DFT results

GGA-PBEsol run on CsLi₂Br₃ (space group P4̄m2), Br-site Te (4-fold site), site fraction 1/24 finished: substitution energy = 3.38 eV
HSE run on Ag6InSn (space group P-6m2), Bi substituting for Sn, 1 in 6 finished: substitution energy = 0.26 eV
HSE06+D3(BJ) run on ScIBr (space group P2₁/m), Br-site Se, site fraction 1/8 (remark: doubtful: the cells may differ in a second way, such as a distortion that only some of them made, so their differences needn't come from the stated change) finished: substitution energy = -0.82 eV
r²SCAN run on Ni₅Cu₃In₄ (space group P2/m), In-site Ge (next to 3 Cu and 7 Ni), site fraction 1/8 finished: substitution energy = -0.66 eV
GGA-PBEsol run on Ba₂LaRuO₆ (space group R3̄), Ru-site Pb, site fraction 1/4 (remark: not the ground state) finished: substitution energy = 1.46 eV
GGA-PBEsol run on FeCo₃Ga₄ (space group P4/mmm), Ga-site Si (next to 4 Co and 4 Fe), site fraction 1/16 finished: substitution energy = -0.82 eV
HSE run on CaYAuSeTe₂ (space group Cmcm), Au-site Mg, site fraction 1/6 (remark: doubtful: it includes the strain energy of another functional's geometry) finished: substitution energy = -0.60 eV
HSE run on Nb₂C (space group P3̄m1), Nb-site Au, site fraction 1/18 finished: substitution energy = 2.90 eV
HSE run on Ti₈Nb₂CrSb₅ (space group C2), Sb-site Bi (next to 2 Nb and 8 Ti), site fraction 1/10 finished: substitution energy = 1.08 eV
WC run on Ba₅V₅O₁₄ (space group P3̄m1), O-site As (2-fold site), site fraction 1/14 (remark: doubtful: it includes the strain energy of another functional's geometry) finished: substitution energy = 4.42 eV
r²SCAN run on CaLa₂CoBi (space group P2/m), La-site Sr, site fraction 1/12 finished: substitution energy = 0.65 eV
MACE-MPA-0 (machine-learned potential) run on Y₆PAs₅ (space group C2/m), Y-site Zr (site 1 of 2), site fraction 1/18 finished: substitution energy = 0.80 eV
MS1 run on Cu2HgSnTe4 (space group I-42m), Ge substituting for Hg, 1 in 4 (remark: doubtful: it includes the strain energy of another functional's geometry) finished: substitution energy = 0.98 eV
r²SCAN run on SrAcFeO₄ (space group I4mm), Fe-site Co, site fraction 1/5 finished: substitution energy = 0.58 eV
GGA-PBEsol run on mitrofanovite Pt₃Te₄, Pt-site Fe (next to 3 Pt and 3 Te), site fraction 1/12 finished: substitution energy = 1.18 eV
SevenNet-0 (machine-learned potential) run on InGa5N2As4 (space group Pm), Bi substituting for As (site 3 of 4), 1 in 8 finished: substitution energy = 1.01 eV
HSE run on Ni6GeTe2 (space group I4mm), P substituting for Te (8-fold site), 1 in 8 finished: substitution energy = -0.90 eV
r²SCAN run on GaAl₂Te₃ (space group C2/m), Al-site Si (next to 1 Al and 3 Te), site fraction 1/12 (remark: doubtful: it includes the strain energy of another functional's geometry) finished: substitution energy = 2.05 eV
GGA-PBEsol run on ordered Mg₂.₅Zn₀.₅Ga (space group P6₃/mmc), Zn-site Cu, site fraction 1/6 (remark: doubtful) finished: substitution energy = -0.25 eV
r²SCAN run on Fe4CoGa2 (space group R-3m), Zn substituting for Fe (next to 3 Co, 7 Fe and 4 Ga), 1 in 16 finished: substitution energy = 0.25 eV
HSE run on FeSi-type PtAl, Pt-site Mn, site fraction 1/16 (remark: doubtful: it includes the strain energy of another functional's geometry) finished: substitution energy = 2.08 eV
HSE run on Ga4PAs3 (space group Cm), C substituting for As (site 6 of 6), 1 in 12 finished: substitution energy = 3.16 eV
HSE run on Ca4Zr3TaN8 (space group R-3m), O substituting for N (next to 3 Ca and 3 Zr), 1 in 16 finished: substitution energy = -2.48 eV
MACE-MPA-0 (machine-learned potential) run on TiCu₇Al₅ (space group C2), Al-site Zn (next to 6 Cu), site fraction 1/10 finished: substitution energy = 0.48 eV